r2SCAN+U+rVV10 shifted to the HSE06 gap gives C4H6K2MoO11 [P2_1, No. 4] a nb(589 nm) of 1.67, a RI at 589 nm (21° from the c axis) of 1.69 and a refractive index at 589 nm for light polarized at 26° to a of 1.73.
r2SCAN shifted to the HSE06 gap gives Rb3Ba2RuO6 [C2/m] a 589 nm index of refraction with vibration direction nearly normal to (001) of 2.06, a refractive index at 589 nm for light polarized at 9° to a of 2.13 and a nb(589 nm) of 2.14.
r2SCAN+rVV10 shifted to the HSE06 gap gives CaCeCl8Li2 [P-1, No. 2] a n(589 nm) at 46° from the b axis of 1.77, a RI at 589 nm (24° from the c axis) of 1.85 and a refractive index at 589 nm for light polarized at 33° to a of 1.88.
r2SCAN+rVV10 shifted to the HSE06 gap predicts that Cs2PaRbS4 [P2/m, No. 10] has a refractive index at 589 nm for light polarized at 50° to a of 2.06, a nb(589 nm) of 2.23 and a RI at 589 nm (32° from the c axis) of 2.28.
r2SCAN shifted to the HSE06 gap+SOC predicts that Bi2O6SrTe [R3, No. 146] has an ordinary refractive index at 589 nm of 2.42 and a nc(589 nm) of 2.21.
r2SCAN+U shifted to the HSE06 gap gives Mn3O24P6Sn [P1, No. 1] a n(589 nm) at 56° from the b axis of 1.46, a RI at 589 nm (25° from the c axis) of 2.27 and a refractive index at 589 nm for light polarized at 17° to a of 2.51.
r2SCAN shifted to the HSE06 gap predicts that ClN3Pr6S4 [Pnma, No. 62] has a refractive index for 589 nm light polarised parallel to the a-axis of 2.71, a nb(589 nm) of 2.77 and a nc(589 nm) of 2.74.
r2SCAN shifted to the HSE06 gap predicts that CrPRu [Pnma, No. 62] has a refractive index for 589 nm light polarised parallel to the a-axis of 4.62, a nb(589 nm) of 4.71 and a nc(589 nm) of 5.18.
r2SCAN+rVV10 shifted to the HSE06 gap predicts that Sr3AsN [P21/m] has a refractive index at 589 nm for light polarized at 42° to a of 2.73, a nb(589 nm) of 2.81 and a RI at 589 nm (27° from the c axis) of 3.08.
r2SCAN shifted to the HSE06 gap predicts that Na3TlO2 [Pnma] has a refractive index for 589 nm light polarised parallel to the a-axis of 2.30, a nb(589 nm) of 2.32 and a nc(589 nm) of 2.28.
r2SCAN+rVV10 shifted to the HSE06 gap predicts that Ge2MnS6Sr [C2/c, No. 15] has a nb(589 nm) of 2.48, an index of refraction for 589 nm light polarized perpendicular to the bc-plane of 2.50 and a nc(589 nm) of 2.59.
r2SCAN+rVV10 shifted to the HSE06 gap gives K2Cd(SeCN)4·2H2O [C2/c, No. 15] a nb(589 nm) of 1.81, a RI at 589 nm (26° from the c axis) of 1.97 and a refractive index at 589 nm for light polarized at 48° to a of 1.98.